First-principles data

Within DFT-r2SCAN, Ni<sub>2</sub>Sb<sub>3</sub>Te (Pm, no. 6) is found to have a B<sub>0</sub> of 92 GPa.

Within DFT-r2SCAN, Sr5Pd4 (C2/m) is found to have a V/N of 30.1 Å³/atom.

C<sub>6</sub>H<sub>16</sub>Cl<sub>2</sub>N<sub>2</sub> (P2<sub>1</sub>/c, no. 14) was studied in r2SCAN+rVV10, where its Cl quadrupolar coupling constant C<sub>Q</sub> (absolute value) equals 3.67 MHz and its max. NQR freq. (Cl) equals 2.01 MHz.

NiCuSb<sub>4</sub> (P2<sub>1</sub>/c, no. 14) was studied in DFT-r2SCAN, where its shortest Ni–Sb bond length equals 2.56 Å and its shortest Cu–Sb bond length equals 2.65 Å.

Within DFT-r2SCAN, Li<sub>2</sub>MgPd<sub>4</sub>Al (R-3m, no. 166) is found to have an occupation n_4d per Pd atom of 9.5, a barycentre of the filled part of the Pd 4d band referenced to the Fermi energy of -3.41 eV, an occupation n_3p per Al atom of 2.3 and a barycentre of the filled part of the Al 3p band referenced to the Fermi energy of -3.54 eV.

Within r2SCAN+rVV10, Zr<sub>3</sub>SbSe<sub>8</sub> (R-3m, no. 166) is found to have an imaginary part of the interband dielectric function at 0.5 eV of 1.0, an imaginary part of the interband dielectric function at 0.75 eV of 1.8, an imaginary part of the interband dielectric function at 1 eV of 2.3, an imaginary part of the interband dielectric function at 1.25 eV of 3.8, an imaginary part of the interband dielectric function at 1.5 eV of 6.2 and an imaginary part of the interband dielectric function at 2 eV of 11.

Within r2SCAN+U, SrNbV2O8 (P-3m1) is found to have a magnetic moment of 0.08 μB per atom.

C<sub>14</sub>H<sub>14</sub>CdN<sub>2</sub>O<sub>5</sub>S<sub>2</sub> (C2/c, no. 15) was studied in r2SCAN+rVV10, where its electric field gradient V<sub>zz</sub> at S equals -21.8 ×10²¹ V/m², its electric field gradient asymmetry η at the sulfur nucleus equals 0.85, its S quadrupolar coupling constant C<sub>Q</sub> (absolute value) equals 36.6 MHz and its max. NQR freq. (S) equals 20.4 MHz.